crystal; space group; method; remark; energy of mixing from SnSe2 and HfSe2 in the P-3m1 structure [meV/atom]
monoclinic HfSnSe₄; P2/m; vdW-DF-cx; doubtful: it includes the strain energy of another functional's geometry; 53.10